{"compound": "Zn2Sn2As3P", "space_group": "C2, monoclinic", "method": "PBEsol", "atomic volume [Å^3/atom]": 24.3}
{"compound": "Mg3LuTi2N3O3", "space_group": "C2/m", "method": "PBEsol", "atomic volume [Å^3/atom]": 10.1}
{"compound": "UCuP2", "space_group": "I4/mmm", "system": "+3% biaxial strain in the (001) plane", "method": "HSE06", "calculated bandgap [eV]": 0.00}
{"compound": "ordered Ga0.5Al0.5Bi", "space_group": "Pmm2, orthorhombic", "system": "-1.5% biaxial strain in the (001) plane", "method": "r²SCAN", "atomic volume [Å^3/atom]": 31.7}
{"compound": "In4NAs3", "space_group": "Pmm2, orthorhombic", "system": "-0.75% biaxial strain in the (001) plane", "method": "PBEsol", "calculated bandgap [eV]": 0.00}
{"compound": "In5P4Sb", "space_group": "I-4m2", "system": "-1.5% uniaxial strain along [001]", "method": "GFN1-xTB (tight binding)", "atomic volume [Å^3/atom]": 27.9}
{"compound": "In5Al2Sb7", "space_group": "I-4m2", "method": "PET-OMat-S (machine-learned potential)", "formation enthalpy [eV per atom]": -0.11}
{"compound": "Ruddlesden-Popper Ba2ZrO4", "space_group": "I4/mmm", "system": "+2% uniaxial strain along [001]", "method": "PBEsol", "calculated bandgap [eV]": 3.10}
{"compound": "MgGa2SiO6", "space_group": "R3, rhombohedral", "method": "RPA@r2SCAN", "formation enthalpy [eV per atom]": -2.55}
{"compound": "BaCa3O4", "space_group": "Cmmm", "method": "MACE-MPA-0 (machine-learned potential)", "GH [GPa]": 55.22, "Young's modulus (Voigt–Reuss–Hill average) [GPa]": 137.1, "Poisson's ratio (Voigt–Reuss–Hill average)": 0.241, "aggregate compressional wave velocity VP [km s⁻¹]": 6.248, "polycrystalline transverse sound velocity [km s⁻¹]": 3.650, "elastic-constant Debye temperature TD [K]": 477.3}
{"compound": "copper zinc germanium selenide (Cu2ZnGeSe4)", "space_group": "Ama2, orthorhombic", "method": "PET-MAD-S 1.6 (machine-learned potential)", "GH [GPa]": 27.20, "Young's modulus (Voigt–Reuss–Hill average) [GPa]": 71.27, "highest Γ-point phonon frequency of the simulation cell [cm-1]": 259.1, "energy per atom referenced to the I-42m atomic arrangement [meV atom⁻¹]": 1.941, "Poisson's ratio (Voigt–Reuss–Hill average)": 0.310, "aggregate compressional wave velocity VP [km s⁻¹]": 4.231}
{"compound": "InGa3BSb5", "space_group": "R3m", "method": "PET-MAD-S 1.6 (machine-learned potential)", "formation enthalpy [eV per atom]": 0.00}
{"compound": "KIrS2", "space_group": "P-3m1, trigonal", "method": "RPA@r2SCAN", "formation enthalpy [eV per atom]": -0.89}
{"compound": "ordered Mo0.5W2.5Ta", "space_group": "Pm, monoclinic", "method": "HSE06", "formation enthalpy [eV per atom]": -0.08}
{"compound": "ordered Cd0.8Zn0.2S", "space_group": "I-4m2, tetragonal", "method": "r²SCAN", "remark": "doubtful", "k at 589 nm": 0.273}
{"compound": "CuAgCdSnSe2Te2", "space_group": "P1", "method": "HSE06", "calculated bandgap [eV]": 0.60}
{"compound": "Y3Ni2Ag3", "space_group": "P-62m", "system": "+2% biaxial strain in the (0001) plane, other dimensions held", "method": "MS1", "remark": "doubtful: the average over energy may be far from the value at the Fermi level itself, and can even change the other way", "density of states within about 0.2 eV of the Fermi energy [states/eV per atom]": 0.719}
{"compound": "ScTa2Ga4", "space_group": "I4/mmm, tetragonal", "method": "r²SCAN", "atomic volume [Å^3/atom]": 17.1}
{"compound": "ordered MgS0.125Se0.875", "space_group": "P3m1, trigonal", "system": "-4.5% biaxial strain in the (0001) plane", "method": "HSE06", "calculated lowest direct bandgap [eV]": 3.583, "strain energy per atom [meV atom⁻¹]": 30.28, "average in-plane stress (tensile positive) [GPa]": -4.343}
{"compound": "NiCo3Al4", "space_group": "P4/mmm, tetragonal", "method": "PET-OMat-S (machine-learned potential)", "formation enthalpy [eV per atom]": -0.61}
{"compound": "Sr2Ni2Al", "space_group": "Immm", "method": "PBEsol", "formation enthalpy [eV per atom]": -0.17}
{"compound": "Cd3Hg2ZnS6", "space_group": "P3m1, trigonal", "method": "MACE-MPA-0 (machine-learned potential)", "softest optical mode frequency at q = 0 (negative if unstable) [cm-1]": 21.34}
{"compound": "Rb2CuPo2", "space_group": "Ibam", "method": "r²SCAN", "unit cell dimension a [Å]": 7.618, "b lattice parameter [Å]": 14.89, "unit-cell parameter c [Å]": 7.111, "theoretical density [g/cc]": 5.371, "⟨dNN⟩ [Å]": 3.087, "shortest bond length from Po to its first coordination sphere [Å]": 2.713}
{"compound": "Cu4ZrSnTe6", "space_group": "Cm", "method": "PBEsol", "formation enthalpy [eV per atom]": -0.17}